First-principles data

We ran DFT (PBE) on orthorhombic ordered Ta0.25Nb0.75N [Pmm2] (uniaxially strained by +3% along [010]) and found that its volume is 11.2 Å³/atom.